DFT results

At the ωB97M-V//ωB97X-D3(BJ) level, gaseous Mo(CO)5(py) (name: pentacarbonyl(pyridine)molybdenum) shows a Mo 4d component of the MO emptied upon vertical ionization of 65 %, an O 2p component of the MO emptied upon vertical ionization of 17 %, a C 2p component of the MO emptied upon vertical ionization of 15 % and a root-mean-square orbital radius r_rms of the electron removed by vertical ionization of 1.9 Å.
At the ωB97M-V//ωB97X-D3(BJ) level, gaseous Mo(NCMe)2 (name: bis(acetonitrile)molybdenum) shows a Mo 4d component of the MO emptied upon vertical ionization of 64 %, a Mo 5s component of the MO emptied upon vertical ionization of 18 %, a C 2p component of the MO emptied upon vertical ionization of 10 %, a N 2p component of the MO emptied upon vertical ionization of 4 % and a root-mean-square orbital radius r_rms of the electron removed by vertical ionization of 1.5 Å.